DFT results

a free-standing (100) film of 3 cation layers cut from anatase (I41/amd) TiO2, bare | LDA on r2SCAN+rVV10 geometries (remark: not checked against measurements; these methods wrongly put other TiO2 phases below rutile) | energy of the crystal that it was cut from relative to the bulk rutile (P42/mnm) phase: -35.8 meV per cation
MgO in Fm-3m, interstitial Na, with the pure elements as reservoirs | HSE06 (remark: a lower state may be missing; not checked against measurements) | formation energy with Fermi level in mid gap: 6.47 eV | most stable charge with Fermi level in mid gap: 1 e | formation energy with Fermi level at valence band top (charge +1): 3.20 eV